First-principles data

According to r²SCAN, NiFe2B3 (space group R32, #155) (remark: doubtful: a missing or small moment may come from starting with too little spin, or none) has a DOS near EF (about ±0.2 eV) of 0.618 states/eV per atom.